DFT results

Crystal & Space group & Functional & Result & measured \\
\hline
LiBaBr3 & Cmcm & r2SCAN+rVV10 & density 4.49 g/cm³; energy above competing phases 22 meV/atom; cohesive energy 3.87 eV/atom & - \\
TlCuTiTe3 & P21/m, monoclinic & r2SCAN & density 6.93 g/cm³; energy above competing phases 5 meV/atom; cohesive energy 3.47 eV/atom & - \\
PbCN2 & C2/m, monoclinic & r2SCAN+rVV10 & density 6.38 g/cm³; energy above competing phases 67 meV/atom; cohesive energy 5.06 eV/atom & PbCN2 (Pnma): density = 6.6 g/cm³ (293 K) \\
CsCd2As2 & I4/mmm, tetragonal & r2SCAN & density 5.67 g/cm³; energy above competing phases 71 meV/atom; cohesive energy 2.08 eV/atom; states at Fermi level 0.51 per eV per atom & - \\
BaPdGe & P213 & r2SCAN & density 6.67 g/cm³; energy above competing phases -105 meV/atom; cohesive energy 4.16 eV/atom; states at Fermi level 0.22 per eV per atom & - \\
Ca2AlSi3H2 & P-4m2 & r2SCAN & density 2.41 g/cm³; cohesive energy 3.65 eV/atom; states at Fermi level 0.08 per eV per atom & - \\
BaCu2P2 & I4/mmm, tetragonal & rev-vdW-DF2 & density 6.05 g/cm³; states at Fermi level 0.18 per eV per atom & - \\
LiMg2F5 & C2/m, monoclinic & r2SCAN+U & density 2.96 g/cm³ & - \\
CaMn2Pt3 & P6/mmm, hexagonal & r2SCAN & density 11.18 g/cm³; energy above competing phases 132 meV/atom; cohesive energy 4.98 eV/atom; states at Fermi level 0.61 per eV per atom & - \\
CsBS2 & I4/mcm, tetragonal & r2SCAN+rVV10 & density 2.70 g/cm³; energy above competing phases 64 meV/atom; cohesive energy 4.28 eV/atom & - \\
Lu(BF4)F2 & P21/m, monoclinic & r2SCAN & density 4.54 g/cm³; energy above competing phases 26 meV/atom; cohesive energy 5.67 eV/atom & - \\
perovskite SmMnO3 & - & r2SCAN & density 7.18 g/cm³; energy above competing phases -54 meV/atom & - \\